| Formula | Symmetry | Method | Elastic Debye temperature [K] |
|---|---|---|---|
| Cs2RbKF4 | P2/m | PBEsol | 205.8 |
| ZrTiSi₂ | Amm2 | SevenNet-l3i5 (machine-learned potential) | 498.5 |